Simulation summary

Q: What does DFT-r2SCAN give for Pt5RhV2 in Amm2?
A: The D(EF) with spin-orbit interaction is 0.96 per eV per atom and the SOC-corrected cohesive energy is 5.51 eV per atom.

Q: What does DFT-r2SCAN give for Ag6InSb in Pmm2?
A: The D(EF) with spin-orbit interaction is 0.27 per eV per atom.